First-principles data

* the reaction AlH(CH3)Cl* → AlHCl* + CH3* on Al/Co-terminated CoAl(110): RPBE//rev-vdW-DF2 (remark: this method puts whole depositions too far uphill) reaction energy E_rxn, non-interacting separate adsorbates -0.12 eV
* cubic In2O3, Cu_In defect, at the In site with 6 O neighbors (average distance 2.18 Å), spin moment 3 μB in the +1 charge state and 2 μB in the 0 charge state: DD-r2SCAN + one-dimensional multiphonon theory with HSE06 coupling (remark: the spin is unsure; from an extrapolated curve; other routes probably dominate; such values missed their lab check badly, and real capture can be far faster) direct NMP electron capture cross section, 300 K, charge state +1 1.1e-21 cm²
* an intermediate of the gas-phase ligand exchange Al(C2H5)3 + Al(CH3)3 → Al(C2H5)2(CH3) + Al(C2H5)(CH3)2, singlet, with both the old and the new bonds: r2SCAN-D4//ωB97X-D3(BJ) (remark: not checked against measurements) 298 K enthalpy referenced to the isolated reactants -98.9 kJ mol⁻¹
* ZnGaInO4 (P2/m), Ir_Ga defect, cation-ordered structure, total magnetic moment 0 μB for q = +2 and 1 μB for q = +1: HISS (remark: such values missed their lab check) spectral width of the emission at T = 0 K (e⁻ capture, initial q = +2) 0.57 eV
* amorphous Ta36Al24N40, melt-quenched: PBEsol (remark: a learned potential made the glass) typical nearest-neighbour Al–Al separation 2.71 angstrom, typical Al–Ta distance (closest Ta to each Al) 2.75 angstrom, typical Al–N distance (closest N to each Al) 1.91 angstrom, typical nearest-neighbour Ta–Ta separation 2.87 angstrom, typical Ta–N distance (closest N to each Ta) 2.05 angstrom, typical nearest-neighbour N–N separation 2.70 angstrom
* hcp Ru(0001) / about 10 Å of melt-quenched W2B / hcp Ru(0001) junction, best of 3 small samples by total energy, bottom/middle/top order, close-packed rows ∥ close-packed rows: LAK + Landauer transport (remark: the same calculation in r2SCAN missed its lab check on sharp joins of pure metals; a learned potential made the glass; the film has reacted with the leads) area-specific resistance 2.40 fΩ m², mean electron reflection probability 80.3 %, specific Landauer conductance (per unit area) 0.3341 ×10¹⁵ S/m²
* amorphous SiO2 (1.4 free OH nm⁻²), one impact of a neutral 25 eV Ar atom, incident along the normal, on a line that passes 1.52 Å from O 3.6 Å below the top and 1.12 Å from O 6.3 Å below the top, slab at 0 K, depths below the host's highest atom, negative above it: r2SCAN molecular dynamics (remark: the total energy wasn't well conserved; one trajectory, not a mean; a learned potential made the glass) E_kin,proj(t = 1.2 fs) 25.02 eV, E_kin,proj(t = 7.1 fs) 24.98 eV, E_kin,proj(t = 13 fs) 24.89 eV, E_kin,proj(t = 19 fs) 24.74 eV, E_kin,proj(t = 24.9 fs) 24.28 eV, E_kin,proj(t = 31 fs) 22.36 eV
* Ge (Fd-3m), under uniaxial compression along [100], all other stress components relaxed: r2SCAN [010] lateral strain at a longitudinal compressive strain of 0.8% 0.2 %, [010] lateral strain at a longitudinal compressive strain of 2% 0.5 %, [010] lateral strain at a longitudinal compressive strain of 4% 1.1 %, [010] lateral strain at a longitudinal compressive strain of 6% 1.8 %, [010] lateral strain at a longitudinal compressive strain of 8% 2.5 %, [010] lateral strain at a longitudinal compressive strain of 10% 3.3 %
* Si, Zn_Si-Pt_Si pair, net magnetization 0 μB (q = 0), 1 μB (q = -1): DD-r2SCAN (remark: from an extrapolated curve; such barriers missed their lab check, and real ones can be far lower) classical activation energy for electron capture at charge 0, from the CC diagram 0.04 eV
* amorphous Si3N4 film surface with NH2 and NH site densities of 4.3 and 4.3 nm⁻², respectively, tricarbonyl(trimethylenemethane)ruthenium adsorbed on a full inhibitor layer of HCOOH (bound by HCOOH + NH2* → CHO2* + NH3; 4.3 per nm²), surface cell area 1.16 nm²: r2SCAN+rVV10 (remark: one patch of a glass that a learned potential made; the slab has a lower form) shortest adsorbate–surface C–H distance (C of the adsorbate, H of the surface) 2.47 angstrom, elevation of the precursor's Ru above the highest non-hydrogen atom of the undisturbed layer 1.7 angstrom, net charge of the adsorbed molecule by Bader charge analysis 0.01 e
* gaseous TeH, name: tellurium monohydride: PBE0-D3(BJ)//ωB97X-D3(BJ) (remark: not checked against measurements) IE_v 9.06 eV, ionization energy (adiabatic) 9.06 eV, EA (vertical) 1.98 eV, anion vertical electron detachment energy (VEDE) 1.98 eV
* the reaction Mo(N(CH3)2)4* → Mo(N(CH3)2)3* + N(CH3)2* on Si-terminated tetragonal MoSi2(112) precovered with 6.1 Cl per nm², 1.65 nm² cell: RPBE//rev-vdW-DF2 (remark: the surface itself rearranges; includes a transfer of charge that depends on the cell, and is probably overstated; the layer rearranges into a higher form than its reference, and a lower one may exist; the search may have missed a lower arrangement of the layer; may include a further rebuilding of the surface) activation energy (E_a) relative to the adsorbed reactant state 5.28 eV